Computed values

Q: What does hybrid DFT (HSE06) give for the germanium-aluminum pair (Ge_Y–Al_Y) in C-type Y2O3 (charge 0, spin 1/2, on the Y site with 6 O at a mean 2.28 Å and the Y site with 6 O at a mean 2.28 Å, about C1 symmetry, nucleus: O with 1 Ge at 1.89 Å and 3 Y at 2.37 to 2.47 Å, 1.89 Å from the atom with the most spin) (remark: this charge is never the stable one)?
A: The principal ¹⁷O hyperfine value (smallest in size) is -47.1 MHz, the principal ¹⁷O hyperfine value (middle in size) is -47.1 MHz, the principal ¹⁷O hyperfine value (largest in size) is -96.7 MHz and the core-polarization part of the isotropic ¹⁷O hyperfine coupling is 12.9 MHz.

Task: estimate the HSE06 ΔSCF on r²SCAN+rVV10 geometries result for a C atom (bonded to H, 2 C and Ru; one of 10 alike) of intact adsorbed RuCp2 on bare amorphous Al2O3 (coverage 0.90 per nm²) (remark: not checked against measurements; one small patch, and a learned potential made the glass; a bond of the surface opens).
Answer: core-level C 1s binding-energy shift (relative to C bonded to H, 2 C and Ru in gaseous RuCp2) 1.81 eV

Q: What does HSE06 on r²SCAN geometries give for an H atom (neighbours Ga at 1.63 Å (which has 3 O), Ga at 1.83 Å (4 O); nearest O at 2.41 and 2.46 Å) at interstitial H (charge -1; as H on metal; nearest metals Ga at 1.6 Å, Ga at 1.8 Å, Ga at 3.3 Å, Ga at 3.3 Å and Ga at 3.4 Å) in Ga2O3 (amorphous) (remark: such values missed their lab check, which had only other elements; a learned potential made the glass; usually not the lowest form at this charge)?
A: The quadrupole coupling C_Q of ²H is 0.082 MHz and the field-gradient asymmetry η is 0.19.

Q: What does r²SCAN+rVV10//rev-vdW-DF2 give for the reaction SiFI3* → SiI3* + F* on Si-terminated HfSi(210) (axes b < c < a) (remark: the same calculation in rev-vdW-DF2 missed its lab check; it probably has a faster way to split)?
A: The energy of the transition state relative to the gas-phase reactant is -1.15 eV.

Q: What does DFT (r2SCAN) give for an O atom (bonded to 1 In and 2 Ga at 1.83 to 2.07 Å) in amorphous In-Ga oxide (In:Ga = 1:5) (defect-free, quenched sample 6) (remark: such values missed their lab check; a learned potential made the glass)?
A: The quadrupole coupling C_Q of ¹⁷O is 4.57 MHz and the field-gradient asymmetry η is 0.35.

Task: estimate the optB88-vdW//rev-vdW-DF2 result for (CH3)2NNH2* → CH3N(CH2)NH2* + H* on Mo(110) already carrying 10.7 × 10¹⁴ O adatoms/cm² (1.12 nm² of surface per periodic cell) (remark: the same calculation in rev-vdW-DF2 missed its lab check on clean surfaces' barriers; the layer has a lower arrangement that the search missed; the barrier may be too high, as the path starts above the reactants' lowest state; the layer rearranges into a higher form than its reference, and a lower one may exist).
Answer: energy of the transition state less that on the clean surface, both relative to the gas 0.86 eV

Task: estimate the LAK on r²SCAN geometries result for 3C-SiC (F-43m) with Tl on 1.56% of the Si sites (7.6×10²⁰ cm⁻³) (periodic array of neutral dopants, at the undoped r2SCAN lattice, no spin-orbit coupling) (remark: not checked against measurements; the valence band edge is ill-defined).
Answer: calculated mean energy of the minority-spin impurity band in the gap (above the valence band edge) 0.34 eV, calculated bottom of the minority-spin impurity band in the gap (above the valence band edge) 0.23 eV, calculated top of the minority-spin impurity band in the gap (above the valence band edge) 0.44 eV, filling of the minority-spin impurity band in the gap 51 %, share on Tl of the minority-spin impurity band in the gap 15 % and share on Tl's neighbors of the minority-spin impurity band in the gap 33 %

Q: What does RPBE//rev-vdW-DF2 give for the reaction IrCl(CO)3* → Ir(CO)3* + Cl* on Si-terminated IrSi(011) (axes b < a < c) precovered with 7.6 CH3 per nm² (1.57 nm² of surface per periodic cell) (remark: the saddle has no imaginary mode on a rigid slab; the surface itself rearranges; the layer rearranges into a higher form than its reference, and a lower one may exist)?
A: The energy of the transition state relative to the gas-phase reactant is 3.43 eV.

Q: What does r²SCAN+rVV10//rev-vdW-DF2 give for the NO(a) → N(a) + O(a) dissociation step on the Al/Ru-terminated RuAl(110) facet (remark: the same calculation in rev-vdW-DF2 missed its lab check; the slab's lower magnetic state isn't used)?
A: The activation barrier from the adsorbed reactant is 0.17 eV.

Q: What does HSE06-D3(BJ)//r²SCAN+rVV10 give for the etch step (*Si)2SiBr2 + H2O(g) → (*Si)SiBr2(OH) + *SiH (H2O breaking the Si-Si back bond; once the site has reacted with 1 Br2) on silicon (100) surface in the 2×1 reconstruction with one bromine atom at each end of every dimer (computational cell spanning 1.18 nm² in the surface plane) (remark: includes the strain of a crowded layer; its k-points omit Γ, so the gap may be too wide; one ligand starts as a bridge to another atom)?
A: The calculated gap of the thin slab with its surface states (before the step) is 1.85 eV, the highest occupied level of the slab (before the step, relative to vacuum) is -6.13 eV and the lowest unoccupied level of the slab (before the step, relative to vacuum) is -4.28 eV.

Task: estimate the r²SCAN-D4//ωB97X-D3(BJ) result for the gas-phase dissociative ionization e⁻ + LaCp2(SH) → LaCp(SH) + Cp⁺ + 2 e⁻ (remark: not checked against measurements).
Answer: thermochemical threshold energy at 0 K 12.38 eV

Q: What does DFT (r2SCAN) give for Si on Hf's site in amorphous Hf41Si11N48 (mean over sites) (remark: not checked against measurements; a learned potential made the glass; some hops don't start from their lowest state; sites were chosen for an easy hop of the host's atom)?
A: The barrier to hop into a neighbouring Hf vacancy is 0.76 eV.

Task: estimate the LC-ωPBE-D3(BJ)/SMD//B3LYP-D4 result for the reaction of the OH⁻ anion with In(NH2)2(NH3)–NHIn(NH2)2(NH3) (model compound for InN) that cleaves the In–N linkage in water (1 M etchant, +3 explicit H2O, hydrolytic cleavage) (remark: this method missed its lab check; the metal has fewer neighbors than in many solids, so may react far more easily than its film; the metal may hold too few waters; ωB97M-V's barriers on metals are below measured ones; forms with a further bridge, which can be much lower, were left out).
Answer: Gibbs energy barrier at 25 °C (largest rise from the reactants or any minimum reached first) 44.5 kJ/mol and log10 of the Eyring rate per bond in s⁻¹ (25 °C, 1 mol/L of etchant) 5.0

Task: estimate the r²SCAN+rVV10 result for the band of the rock of CH3 bonded to Ru (2 modes per cell) at the reacting site after the step Pt(MeCp)Me3 → Pt(MeCp)Me2* + Me* on (2×2)-O/Ru(0001), 0.25 ML in hcp hollow sites (cell covering 1.0 square nanometres) (remark: such values missed their lab check in r2SCAN+rVV10; the product may have lower forms).
Answer: harmonic wavenumber (intensity-weighted mean) 683 cm-1 and harmonic wavenumber with D in place of H 504 cm-1

Q: What does HSE06 ΔSCF on r²SCAN+rVV10 geometries give for a surface Hf atom (bonded to 6 O, and to Cl of the adsorbate; 1.1 Å below the adsorbate-free surface's top heavy atom; Hf-O 1.96 to 2.26 Å, Hf-adsorbate Cl 2.83 Å) beside intact adsorbed SiCl4 on hydroxylated monoclinic HfO2 (001) facet with 7.6 μ-OH groups per nm² (areal coverage of 0.95 per square nanometer) (remark: its lab check passed, but had no case like this; less sure for a transition metal in a compound)?
A: The core-level Hf 4f7/2 binding-energy shift (relative to the substrate's own line) is 0.01 eV.

Q: What does hybrid DFT (HSE06) give for an O vacancy with added H and OH near the interface of SiO2 on the polar faces of 4H-SiC (0.9 Å into a-SiO2 from interface 1, SiO2/4H-SiC(0001) (Si face)) (remark: one site in one model)?
A: The net spin moment (charge state +1) is 1 μB and the largest Hirshfeld spin of one atom, on C (charge state +1) is 0.65 μB.

Task: estimate the transition-state theory on rev-vdW-DF2//r²SCAN+rVV10 result for the reaction NH2* + H2O2 → OOH* + NH3 (surface group's replacement) on NH2/H-terminated AlN(10-10) (one NH2 per surface Al, one H per surface N) (calculated in a cell of 0.93 square nanometers) (remark: not checked against measurements; other bonds change too).
Answer: log10 of the rate of crossing the barrier in s⁻¹ (from the gas at 1 Torr, per free site, 100 °C) -0.3, log10 of the rate of crossing the barrier in s⁻¹ (from the gas at 1 Torr, per free site, 200 °C) -0.1, log10 of the rate of crossing the barrier in s⁻¹ (from the gas at 1 Torr, per free site, 300 °C) 0.0, log10 of the rate of crossing the barrier in s⁻¹ (from the gas at 1 Torr, per free site, 400 °C) 0.1, log10 of the rate constant of crossing the barrier in s⁻¹ (from the adsorbed state, 100 °C) 1.7 and log10 of the rate constant of crossing the barrier in s⁻¹ (from the adsorbed state, 200 °C) 3.9

Task: estimate the r²SCAN+rVV10 result for cluster of 3 Nb atoms on Cu(100) (most stable 3D or vertical isomer).
Answer: shortest Nb-Nb distance within the cluster 2.21 Å, shortest distance to a surface Cu atom 2.52 Å, net Bader charge on the cluster 0.99 e, net Hirshfeld spin moment on the cluster 0.0 μB and adhesion energy against the free cluster frozen in this shape (positive if bound) 6.72 eV

Q: What does DFT (r2SCAN) give for Si dangling bond back-bonded to two Si and one O near the Al2O3/Si(001) interface (0.6 Å into the Si from interface 2, the lower (001) face of Si against Al2O3, total charge 0, reaction: Si• + HF → Si-F + H) (remark: one path at one site in one model; the released atom ends up bonded, not free; an end point may not be fully relaxed; the path dips below its start; not checked against measurements)?
A: The energy of the initial state relative to the neutral dangling bond alone and HF in the gas is -0.25 eV.

Q: What does r²SCAN with half a core hole give for an O atom (neighbours Zn at 2.01 Å (which has 4 O), Zn at 2.01 Å (4 O), Zn at 2.04 Å (4 O), In at 2.21 Å (6 O)) in amorphous InZnO_x (In/Zn = 1/2) (undefected host, quenched structure no. 7, broadening width 1 eV, energies corrected to reproduce the experimental peak in ZnO) (remark: not checked against measurements; a learned potential made the glass)?
A: The peak cross-section of the O K-edge absorption (the only peak) is 1.31 Mb.

Q: What does transition-state theory on r²SCAN+rVV10 give for the reaction Mg-O + NH3 → Mg-NH2 + H-O of one molecule with one Mg-O bond in amorphous phase of CaMgSi2O6 (a single representative Mg–O bond, 1.96 Å, whose attacked Mg has 4 O nearest neighbours and whose leaving O has 1 Si, 1 Mg and 1 Ca at angles of 104° and 127° to it) (remark: not checked against measurements; a learned potential made the glass; other bonds change too; the search is unsure in glasses with a metal; includes the molecule's move from another atom, where it may react more easily; the attacked bond doesn't fully break; no tunnelling or back reaction)?
A: The log10 of the rate constant in s⁻¹ (once the molecule is beside the bond, 400 °C) is 0.7 and the log10 of the rate constant in s⁻¹ (once the molecule is beside the bond, 900 °C) is 6.0.

Q: What does DFT (r2SCAN) give for an O atom (bonded to 3 In; 2.57 Å from the defect) at an O vacancy (charge +2; the missing O was bonded to 1 In and 2 Ga; nearest metals Ga at 1.9 Å, In at 2.0 Å, Ga at 2.2 Å, In at 2.9 Å and Ga at 3.6 Å) in amorphous In-Ga-Zn oxide (In:Ga:Zn = 2:3:1) (remark: not checked against measurements; a learned potential made the glass; includes a lasting rearrangement of the glass; without the cell's charged background, about 0.2 eV higher per unit of positive charge; with the core hole its sign may differ)?
A: The initial-state O 1s binding-energy shift (relative to its element's mean in the defect-free film) is -0.16 eV and the initial-state O 1s binding-energy shift (relative to the same atom without the defect) is 0.17 eV.

Task: estimate the r²SCAN with HSE06 band edges result for boron-site gold (Au_B) in cubic BN.
Answer: zero phonon line (hole capture at charge -1) 2.96 eV, relaxation energy (hole capture at charge -1) 0.40 eV, mean phonon energy (hole capture at charge -1) 118 meV, lower bound on the Huang Rhys factor (hole capture at charge -1) 3.3, classical barrier to nonradiative capture (hole capture at charge -1) 4.17 eV and emission width at 300 K (hole capture at charge -1) 0.51 eV

Q: What does HSE06-D3(BJ)//r²SCAN+rVV10 with a CCSD(T) cluster correction give for the etch step (*Ge)GeH(OH)2 → *GeH + Ge(OH)2(g) (Ge(OH)2 leaving) on H-terminated Ge(111) (one H per surface Ge atom) (computational cell spanning 1.25 nm² in the surface plane) (remark: not checked against measurements)?
A: The reaction energy (to the adsorbed products, before desorption) is 0.67 eV.